First-principles data

When one impact of a neutral 25 eV O atom on uncovered W(110) substrate (normal incidence, impact parameter 0.87 Å to a topmost W and 0.84 Å to a second W 2.1 Å below the top, T = 0 K) is calculated with PBEsol molecular dynamics (remark: not checked against measurements; one trajectory, not a mean), the maximum depth d_max of O below the topmost host atom (negative above it) is -0.49 angstrom and the peak recoil energy among slab atoms is 3.46 eV.